DFT results

MACE-MPA-0 (machine-learned potential) predicts that Ge7S5SeTe [R3m] has a shear modulus (VRH average) of 15.81 GPa, a modulus of elasticity (Hill average) of 41.34 GPa, a C11 of 80.45 GPa, a C12 of 29.07 GPa, a C13 of 29.23 GPa and a C33 of 30.90 GPa.
mBJ gives rhombohedral In2PbZrO6 [R3, No. 146] (on the lattice of Sc2PbZrO6) a computed min. direct gap of 4.076 eV.
vdW-DF2 predicts that rhombohedral BiAt3 [R-3, No. 148] has a wavenumber of the lowest-lying optical phonon at the Brillouin zone centre (negative if imaginary) of 24.25 cm-1.
PBEsol+SOC gives rhombohedral Ti2CoVSi2 [R3m, No. 160] a density of states within about 0.2 eV of the Fermi energy of 0.570 states/eV per atom, a largest atomic spin magnetic moment of 1.203 Bohr magnetons and a largest single-atom μ_orb (magnitude) of 0.010 Bohr magnetons.
HSE06 predicts that orthorhombic TaCo [Pmma, No. 51] has a volume per atom of 13.8 Å³/atom.
PBEsol gives monoclinic ScNaS2O8 [C2/m, No. 12] a formation energy per atom of -2.12 eV per atom.
BLYP gives cubic LiTiIrSn [F-43m, No. 216] (remark: without LO-TO splitting) an ω_max(Γ) of 386 cm-1.
HSE06 predicts that rhombohedral Cd6Cu [R-3, No. 148] has a volume per atom of 20.7 Å³/atom.